First-principles data

r²SCAN run on tetragonal Sr3Mg2 in P4/mbm finished: enthalpy of formation = 0.0 eV/atom
r²SCAN run on NaNb2O4(AsO4) in P21/c finished: enthalpy of formation = -2.4 eV/atom
r²SCAN+rVV10 run on hexagonal SrAs in P-6m2 finished: enthalpy of formation = -1.3 eV/atom
r²SCAN+U run on monoclinic MgCrSi2O6 in C2/c finished: enthalpy of formation = -2.8 eV/atom
r²SCAN+rVV10 run on C38H20F12N4O4Pd2 in P-1 finished: enthalpy of formation = -0.4 eV/atom
r²SCAN run on monoclinic NaLiZrSe3 in P21/m finished: enthalpy of formation = -1.5 eV/atom
r²SCAN run on trigonal Hf2N2S in P-3m1 finished: enthalpy of formation = -2.0 eV/atom
r²SCAN run on Sc2AuGa3 in Pmm2 finished: enthalpy of formation = -0.7 eV/atom
r²SCAN+rVV10 run on rhombohedral CrSnV3Te8 in R3m finished: enthalpy of formation = -0.5 eV/atom
r²SCAN run on rhombohedral Ca2PdZn3 in R-3m finished: enthalpy of formation = -0.4 eV/atom
r²SCAN+U run on monoclinic Cs2UI4F2 in C2/m finished: enthalpy of formation = -2.2 eV/atom
r²SCAN run on monoclinic Na2HfSnS4 in P2/m finished: enthalpy of formation = -1.3 eV/atom
r²SCAN run on orthorhombic Mg8RhSn2 in Immm finished: enthalpy of formation = -0.2 eV/atom
r²SCAN+rVV10 run on monoclinic CsGeClF2 in P21/m finished: enthalpy of formation = -2.3 eV/atom
r²SCAN run on orthorhombic Sc3Ni4Ge2Si2 in Immm finished: enthalpy of formation = -0.8 eV/atom
r²SCAN+rVV10 run on orthorhombic La4BiSe2S in Imma finished: enthalpy of formation = -2.0 eV/atom